{"compound": "Nb2Fe3Pt3", "space_group": "Pmmm", "method": "PBEsol+DMFT", "largest screened d-shell local moment in the paramagnetic phase [μB]": 1.583, "highest instantaneous on-site magnetic moment of the d electrons [μB]": 2.251, "quasiparticle mass enhancement": 2.351}
{"compound": "tetragonal HfFeIr2Co2Al2", "space_group": "#115", "method": "PBEsol+DMFT", "largest screened d-shell local moment in the paramagnetic phase [μB]": 2.602, "highest instantaneous on-site magnetic moment of the d electrons [μB]": 2.799}
{"compound": "Pd3Pb", "space_group": "Pm-3m", "method": "PBEsol+DMFT", "largest screened d-shell local moment in the paramagnetic phase [μB]": 0.011, "highest instantaneous on-site magnetic moment of the d electrons [μB]": 0.663, "quasiparticle mass enhancement": 1.031}
{"compound": "NiO2", "system": "ultrathin sheet", "method": "PBEsol+DMFT", "largest screened d-shell local moment in the paramagnetic phase [μB]": 0.000, "highest instantaneous on-site magnetic moment of the d electrons [μB]": 1.191}
{"compound": "Nb2CoIrNi8", "space_group": "P-4m2", "system": "1 + 1 superlattice", "method": "PBEsol+DMFT", "largest screened d-shell local moment in the paramagnetic phase [μB]": 1.406, "highest instantaneous on-site magnetic moment of the d electrons [μB]": 1.777, "quasiparticle mass enhancement": 2.835}
{"compound": "tetragonal MnCo3Al4", "space_group": "#123", "method": "PBEsol+DMFT", "largest screened d-shell local moment in the paramagnetic phase [μB]": 2.002, "highest instantaneous on-site magnetic moment of the d electrons [μB]": 2.599}
{"compound": "cubic LiTaFeSn", "space_group": "#216", "method": "PBEsol+DMFT", "largest screened d-shell local moment in the paramagnetic phase [μB]": 0.083, "highest instantaneous on-site magnetic moment of the d electrons [μB]": 1.707}
{"compound": "cubic HfNi4Hg", "space_group": "#216", "method": "PBEsol+DMFT", "largest screened d-shell local moment in the paramagnetic phase [μB]": 0.083, "highest instantaneous on-site magnetic moment of the d electrons [μB]": 1.002, "quasiparticle mass enhancement": 1.444}
{"compound": "tetragonal Y2RuZnB", "space_group": "#123", "method": "PBEsol+DMFT", "largest screened d-shell local moment in the paramagnetic phase [μB]": 0.080, "highest instantaneous on-site magnetic moment of the d electrons [μB]": 1.476, "quasiparticle mass enhancement": 1.040}
{"compound": "Cr3Ge", "space_group": "P63/mmc", "method": "PBEsol+DMFT", "largest screened d-shell local moment in the paramagnetic phase [μB]": 0.317, "highest instantaneous on-site magnetic moment of the d electrons [μB]": 1.957, "quasiparticle mass enhancement": 1.366}
{"compound": "monoclinic Mn2CoNiSi2", "space_group": "#14", "system": "2 + 2 superlattice", "method": "PBEsol+DMFT", "largest screened d-shell local moment in the paramagnetic phase [μB]": 2.539, "highest instantaneous on-site magnetic moment of the d electrons [μB]": 2.960}
{"compound": "LaCoCuSi2", "space_group": "P4/nmm", "method": "PBEsol+DMFT", "largest screened d-shell local moment in the paramagnetic phase [μB]": 0.167, "highest instantaneous on-site magnetic moment of the d electrons [μB]": 1.376, "quasiparticle mass enhancement": 1.194}